* gas-phase reaction La(OH)3 → La(OH)2 + OH: r2SCAN-D4//PBE0-D3(BJ) (remark: not checked against measurements) bond dissociation enthalpy at 298 K 492.9 kJ/mol
* gas-phase reaction MoBr5 → MoBr4 + Br: ωB97M-V//PBE0-D3(BJ) (remark: unsure, as CCSD(T) disagrees) bond dissociation enthalpy at 298 K 92.2 kJ/mol, Gibbs energy of reaction at 298 K and 1 bar 56 kJ/mol, Gibbs energy of reaction at 500 K and 1 bar 32 kJ/mol, Gibbs energy of reaction at 700 K and 1 bar 9 kJ/mol
* gas-phase reaction SeH(iPr) → SeH + iPr: r2SCAN-D4//PBE0-D3(BJ) bond dissociation enthalpy at 298 K 234.0 kJ/mol
* gas-phase reaction MgCp2(py) → MgCp2 + pyridine, py: pyridine: CCSD(T)//PBE0-D3(BJ) (remark: not checked against measurements) bond dissociation enthalpy at 298 K 40.2 kJ/mol
* gas-phase reaction LaCl3(CO) → LaCl3 + CO: CCSD(T)//PBE0-D3(BJ) (remark: not checked against measurements) bond dissociation enthalpy at 298 K 44.7 kJ/mol
* gas-phase reaction SrH2 → SrH + H: ωB97M(2)//PBE0-D3(BJ) (remark: not checked against measurements) bond dissociation enthalpy at 298 K 227.1 kJ/mol
* gas-phase reaction ZnH(NEtMe) → ZnH + NEtMe: ωB97M(2)//PBE0-D3(BJ) (remark: not checked against measurements) bond dissociation enthalpy at 298 K 306.5 kJ/mol
* the gas-phase reaction AlMeCl2 → AlMeCl + Cl: ωB97M-V//PBE0-D3(BJ) (remark: not checked against measurements) bond dissociation enthalpy at 298 K 503.8 kJ/mol, Gibbs energy of reaction at 298 K and 1 bar 463 kJ/mol, Gibbs energy of reaction at 500 K and 1 bar 435 kJ/mol, Gibbs energy of reaction at 700 K and 1 bar 406 kJ/mol
* the gas-phase reaction Pd(CO)2 → Pd(CO) + CO: PBE0-D3(BJ) (remark: not checked against measurements) bond dissociation enthalpy at 298 K 145.9 kJ/mol, reaction entropy at 298 K and 1 bar 132 J/(mol K)
* gas-phase reaction GaF2(OH) → GaF(OH) + F: CCSD(T)//PBE0-D3(BJ) (remark: not checked against measurements) bond dissociation enthalpy at 298 K 515.9 kJ/mol
* gas-phase reaction ZrHCl3 → ZrHCl2 + Cl: ωB97M-V//PBE0-D3(BJ) (remark: not checked against measurements) bond dissociation enthalpy at 298 K 494.4 kJ/mol, Gibbs energy of reaction at 298 K and 1 bar 451 kJ/mol, Gibbs energy of reaction at 500 K and 1 bar 422 kJ/mol, Gibbs energy of reaction at 700 K and 1 bar 393 kJ/mol
* the gas-phase reaction BaMe2 → BaMe + Me: ωB97M(2)//PBE0-D3(BJ) (remark: not checked against measurements) bond dissociation enthalpy at 298 K 190.2 kJ/mol